Simulation summary

bare r-TiO2(110) (rutile phase), surface Ti atom (bonded to 5 O, and to O of the adsorbate; 1.0 Å below the adsorbate-free surface's top heavy atom) beside the adsorbed product of the step MeOH → OMe* + H* (MeOH dissociates at a bond to H), surface coverage 0.87 nm⁻² by r²SCAN on r²SCAN+rVV10 geometries (remark: the product may have lower forms) => ground-state Bader charge of Ti 2.31 e